First-principles data

We ran r2SCAN on the (011) surface of YNi6Zn6 [Immm, no. 71] (nonmagnetic calculation) and found that its surface energy per unit area is 1.62 J/m2.